Calculated properties

[rev-vdW-DF2] the reaction SiHI* → SiH* + I* on Si-terminated tetragonal WSi2(112) (remark: this method missed its lab check; no saddle was found on the path): top of the proposed energy profile, referenced to the adsorbed reactant = 0.09 eV
[rev-vdW-DF2] bond scission in SiF2CH3* yielding SiFCH3* + F* on hexagonal MoSi2(10-11) terminated by Si atoms (remark: this method missed its lab check; no saddle was found on the path; the top lies below the separated reactants or products): top of the proposed energy profile, referenced to the adsorbed reactant = -0.04 eV
[r2SCAN+rVV10//rev-vdW-DF2] scission of surface-bound Al(C2H5)3 into surface-bound Al(C2H5)2 and C2H5 on the Al/Co termination of CoAl(110) (remark: the same calculation in rev-vdW-DF2 missed its lab check; no saddle, as the path falls straight to the products; the slab's lower magnetic state isn't used; the top lies below the separated reactants or products): top of the proposed energy profile, referenced to the adsorbed reactant = -0.13 eV, maximum energy along the proposed reaction path, relative to the gas-phase reactant = -2.02 eV
[RPBE//rev-vdW-DF2] decomposition of adsorbed Rh(CH3CH(CH2)CH3)F2 to adsorbed RhF2 and CH3CH(CH2)CH3 species on the Al/Rh-terminated (110) surface of RhAl (remark: no saddle, as the path falls straight to the products): top of the proposed energy profile, referenced to the adsorbed reactant = 1.38 eV